DFT results

At the PET-OMAD-S (machine-learned potential) level, AlCdPt₂In₂ (P-4m2, No. 115) shows a C44 of 24.51 GPa, a Poisson's ratio from the Hill-averaged bulk and shear moduli of 0.402, a polycrystalline longitudinal elastic wave velocity vl of 3.613 km/s, a vt (polycrystal) of 1.461 km/s and a Debye temperature from elastic wave velocities of 180.1 K.

According to PET-OMAD-S (machine-learned potential), Hf₂SnSb₃ (P-4m2, No. 115) has a C44 of 46.58 GPa, a Poisson's ratio from the Hill-averaged bulk and shear moduli of 0.264, a polycrystalline longitudinal elastic wave velocity vl of 3.998 km/s, a vt (polycrystal) of 2.264 km/s and a Debye temperature from elastic wave velocities of 262.7 K.

At the DFT-HSE06 level, CsCO₃ (R-3c, No. 167) shows a C44 of 4.47 GPa, a Poisson's ratio from the Hill-averaged bulk and shear moduli of 0.363, a polycrystalline longitudinal elastic wave velocity vl of 2.498 km/s, a vt (polycrystal) of 1.160 km/s and a Debye temperature from elastic wave velocities of 134.3 K.

According to SevenNet-0 (machine-learned potential), ScTiO (P4/nmm, No. 129) has a C44 of 38.22 GPa, a Poisson's ratio from the Hill-averaged bulk and shear moduli of 0.418, a polycrystalline longitudinal elastic wave velocity vl of 7.579 km/s, a vt (polycrystal) of 2.844 km/s and a Debye temperature from elastic wave velocities of 401.6 K.

At the GFN1-xTB (tight binding) level, In₄P₂AsSb (I-4, No. 82) shows a C44 of 17.22 GPa, a Poisson's ratio from the Hill-averaged bulk and shear moduli of 0.384, an empirical Vickers hardness estimate of 2.247 GPa, a polycrystalline longitudinal elastic wave velocity vl of 3.892 km/s, a vt (polycrystal) of 1.689 km/s and a Debye temperature from elastic wave velocities of 185.8 K.

According to DFT (LDA), Cd₃ZnS₃Te (P3m1, No. 156) has a C44 of 13.46 GPa, a Poisson's ratio from the Hill-averaged bulk and shear moduli of 0.370, a polycrystalline longitudinal elastic wave velocity vl of 3.980 km/s, a vt (polycrystal) of 1.808 km/s and a Debye temperature from elastic wave velocities of 207.5 K.

At the PET-OMat-S (machine-learned potential) level, Cu2Co2PtNi (P4/mmm) shows a C44 of 121.6 GPa, a Poisson's ratio from the Hill-averaged bulk and shear moduli of 0.302, a polycrystalline longitudinal elastic wave velocity vl of 5.019 km/s, a vt (polycrystal) of 2.673 km/s and a Debye temperature from elastic wave velocities of 387.6 K.

At the PET-MAD-S 1.6 (machine-learned potential) level, Ti₂MoPd (P4/mmm, No. 123) shows a C44 of 53.60 GPa, a Poisson's ratio from the Hill-averaged bulk and shear moduli of 0.344, a polycrystalline longitudinal elastic wave velocity vl of 5.401 km/s, a vt (polycrystal) of 2.631 km/s and a Debye temperature from elastic wave velocities of 351.5 K.

According to MACE-MPA-0 (machine-learned potential), VMo₃ (P4/mmm, No. 123) has a C44 of 69.38 GPa, a Poisson's ratio from the Hill-averaged bulk and shear moduli of 0.350, a polycrystalline longitudinal elastic wave velocity vl of 6.756 km/s, a vt (polycrystal) of 3.246 km/s and a Debye temperature from elastic wave velocities of 438.3 K.

According to PET-OMat-S (machine-learned potential), TaRhFe (P63/mmc) has a C44 of 70.19 GPa, a Poisson's ratio from the Hill-averaged bulk and shear moduli of 0.311, a polycrystalline longitudinal elastic wave velocity vl of 5.179 km/s, a vt (polycrystal) of 2.712 km/s and a Debye temperature from elastic wave velocities of 374.5 K.

At the PET-OMAD-S (machine-learned potential) level, Rb₂Na₂SeTe (P4mm, No. 99) shows a C44 of 9.65 GPa, a Poisson's ratio from the Hill-averaged bulk and shear moduli of 0.267, a polycrystalline longitudinal elastic wave velocity vl of 2.993 km/s, a vt (polycrystal) of 1.687 km/s and a Debye temperature from elastic wave velocities of 173.6 K.

According to PET-OMat-S+D3(BJ) (machine-learned potential), Ba₃Ga₂WO₉ (P-3m1, No. 164) has a C44 of 50.42 GPa, a Poisson's ratio from the Hill-averaged bulk and shear moduli of 0.313, a polycrystalline longitudinal elastic wave velocity vl of 5.352 km/s, a vt (polycrystal) of 2.793 km/s and a Debye temperature from elastic wave velocities of 393.0 K.

According to DFT-PBEsol, Ga₂SiS (I-42d, No. 122) has a C44 of 47.13 GPa, a maximum zone-centre phonon frequency ω_max of the modelled cell of 402.1 cm-1, a Poisson's ratio from the Hill-averaged bulk and shear moduli of 0.266, a polycrystalline longitudinal elastic wave velocity vl of 5.466 km/s, a vt (polycrystal) of 3.086 km/s and a Debye temperature from elastic wave velocities of 368.6 K.

According to PET-MAD-S 1.6 (machine-learned potential), WCu2In (P4/mmm) has a C44 of 45.57 GPa, a Poisson's ratio from the Hill-averaged bulk and shear moduli of 0.349, a polycrystalline longitudinal elastic wave velocity vl of 4.006 km/s, a vt (polycrystal) of 1.928 km/s and a Debye temperature from elastic wave velocities of 261.8 K.

According to MACE-MPA-0 (machine-learned potential), MgCd₂ZnTe₄ (R3m, No. 160) has a C44 of 11.08 GPa, a Poisson's ratio from the Hill-averaged bulk and shear moduli of 0.335, a polycrystalline longitudinal elastic wave velocity vl of 3.280 km/s, a vt (polycrystal) of 1.633 km/s and a Debye temperature from elastic wave velocities of 167.6 K.

At the PET-OMAD-S (machine-learned potential) level, BiNbO₄ (I4₁/amd, No. 141) shows a C44 of 23.42 GPa, a Poisson's ratio from the Hill-averaged bulk and shear moduli of 0.374, a polycrystalline longitudinal elastic wave velocity vl of 4.957 km/s, a vt (polycrystal) of 2.221 km/s and a Debye temperature from elastic wave velocities of 299.0 K.